Computed values

The (100) surface of Mn2Zr2CGe2 (I4/mmm) (3.8 Å film) was studied in HSE03, where its density of states within about 0.2 eV of the Fermi energy equals 0.420 states/eV per atom, its spin polarisation in the vicinity of the Fermi level equals 25.62 % and its largest on-site spin moment equals 4.301 μ_B.

The (110) surface of RuFeAl2 (Fm-3m) (4.1 Å film) was studied in r2SCAN, where its density of states within about 0.2 eV of the Fermi energy equals 0.815 states/eV per atom, its spin polarisation in the vicinity of the Fermi level equals -49.35 % and its largest on-site spin moment equals 2.885 μ_B.

Within HSE06, the (11-20) surface of CoPt2Cu2 (R3m) (6.7 Å film) is found to have a density of states within about 0.2 eV of the Fermi energy of 0.252 states/eV per atom, a spin polarisation in the vicinity of the Fermi level of -2.46 % and a largest on-site spin moment of 2.326 μ_B.

Within HISS, Sc2IrCoGa4 (010) (#38) (6.1 Å slab) is found to have a density of states within about 0.2 eV of the Fermi energy of 0.538 states/eV per atom.

Within r²SCAN+rVV10, TiSi2-type titanium digermanide is found to have a density of states within about 0.2 eV of the Fermi energy of 0.335 states/eV per atom.

Within PBEsol, Ca3Mg2Ga4 (#12) is found to have a density of states within about 0.2 eV of the Fermi energy of 0.473 states/eV per atom, a Hill-averaged shear modulus GH of 22.74 GPa, a modulus of elasticity (Hill average) of 56.64 GPa, a polycrystalline Poisson's ratio ν (Hill average) of 0.246, an isotropic aggregate VP of 4.359 km s⁻¹ and a vt (polycrystal) of 2.531 km s⁻¹.

CrNbCN (11-20) (#160) (9.2 Å slab) was studied in PBEsol, where its density of states within about 0.2 eV of the Fermi energy equals 0.540 states/eV per atom, its spin polarisation in the vicinity of the Fermi level equals -8.69 % and its largest on-site spin moment equals 1.510 μ_B.

TaW2Mo4 (I4mm) was studied in r²SCAN+D3(BJ), where its density of states within about 0.2 eV of the Fermi energy equals 0.357 states/eV per atom.

Within N12, a (100) film of PdNi4 (about 7 Å thick ({211} on the underlying cubic axes), with Pt for the outermost Ni) is found to have a density of states within about 0.2 eV of the Fermi energy of 1.730 states/eV per atom, a spin polarisation in the vicinity of the Fermi level of -61.09 % and a largest on-site spin moment of 0.696 μ_B.

Within HSE06, Ag2H2F5 (Immm) is found to have a density of states within about 0.2 eV of the Fermi energy of 0.272 states/eV per atom.

Ba3Au (11-20) (#166) (11.5 Å slab) was studied in r2SCAN, where its density of states within about 0.2 eV of the Fermi energy equals 1.226 states/eV per atom.

Within TM, C40 tantalum digermanide is found to have a density of states within about 0.2 eV of the Fermi energy of 0.362 states/eV per atom.

Mg5La4Y (110) (#123) (11.0 Å slab) was studied in LDA (remark: doubtful), where its density of states within about 0.2 eV of the Fermi energy equals 1.243 states/eV per atom.

Within r2SCAN, MgRh3In2 (110) (#123) (6.7 Å slab) is found to have a density of states within about 0.2 eV of the Fermi energy of 0.598 states/eV per atom.

Mg2ZrTi (110) (#99) (6.3 Å slab) was studied in r2SCAN, where its density of states within about 0.2 eV of the Fermi energy equals 1.281 states/eV per atom.

Within r²SCAN+rVV10, the (100) surface of SrNiGe3 (I4mm) (8.7 Å film) (remark: doubtful) is found to have a density of states within about 0.2 eV of the Fermi energy of 0.406 states/eV per atom.

MgY2Cu2 (100) (#127) (7.6 Å slab) was studied in HSE06 (remark: doubtful), where its density of states within about 0.2 eV of the Fermi energy equals 0.642 states/eV per atom.

Within PBEsol, the (110) surface of ZrTiC (C2/m) (12.2 Å film) is found to have a density of states within about 0.2 eV of the Fermi energy of 0.798 states/eV per atom.

Within r²SCAN+SOC, Ce2Pd2Pb (100) (#127) (7.8 Å slab) is found to have a density of states within about 0.2 eV of the Fermi energy of 3.589 states/eV per atom.

YAuCuSi2 (100) (#119) (12.1 Å slab) was studied in PBEsol (remark: doubtful), where its density of states within about 0.2 eV of the Fermi energy equals 0.350 states/eV per atom.

Within HSE06, PdNi5 (10-10) (#164) (4.4 Å slab) (remark: doubtful: the cells may be in different spin or electronic states, so their differences needn't come from the stated change) is found to have a density of states within about 0.2 eV of the Fermi energy of 0.288 states/eV per atom, a spin polarisation in the vicinity of the Fermi level of -9.59 % and a largest on-site spin moment of 1.139 μ_B.

TiTa2Mo6 (#162) was studied in PBEsol, where its density of states within about 0.2 eV of the Fermi energy equals 0.701 states/eV per atom, its Hill-averaged shear modulus GH equals 94.45 GPa, its modulus of elasticity (Hill average) equals 250.9 GPa, its c11 equals 369.8 GPa, its c12 equals 167.3 GPa and its c13 equals 198.9 GPa.

Within r2SCAN, LaRuIn (10-10) (#189) (6.4 Å slab) is found to have a density of states within about 0.2 eV of the Fermi energy of 0.418 states/eV per atom.

ScRu2Bi (Fm-3m) was studied in rev-vdW-DF2, where its density of states within about 0.2 eV of the Fermi energy equals 0.173 states/eV per atom.

Within HSE06, CaY2Ag6 (10-10) (#191) (21.0 Å slab) is found to have a density of states within about 0.2 eV of the Fermi energy of 0.575 states/eV per atom.

Within HSEsol, MnFe (#164) is found to have a density of states within about 0.2 eV of the Fermi energy of 0.780 states/eV per atom and a Fermi velocity averaged over the Fermi surface of 4.435 10⁵ m/s.

A (100) film of MgHfZn (about 8 Å thick) was studied in WC, where its density of states within about 0.2 eV of the Fermi energy equals 0.715 states/eV per atom.

Within LDA, TaMo (110) (#47) (11.7 Å slab) is found to have a density of states within about 0.2 eV of the Fermi energy of 0.742 states/eV per atom.

CaIrNiP2 (100) (#119) (7.9 Å slab) was studied in HSE06, where its density of states within about 0.2 eV of the Fermi energy equals 0.315 states/eV per atom.

CaLaYAg (P4mm) was studied in optB88-vdW, where its density of states within about 0.2 eV of the Fermi energy equals 1.252 states/eV per atom.

The (110) surface of Mg2FeGa3 (Cmcm) (9.0 Å film) was studied in r2SCAN, where its density of states within about 0.2 eV of the Fermi energy equals 0.345 states/eV per atom, its spin polarisation in the vicinity of the Fermi level equals -20.08 % and its largest on-site spin moment equals 2.652 μ_B.

Within r2SCAN, a sheet of NbAsSe5 (P21/m) (2 layers) (remark: doubtful) is found to have a density of states within about 0.2 eV of the Fermi energy of 0.327 states/eV per atom.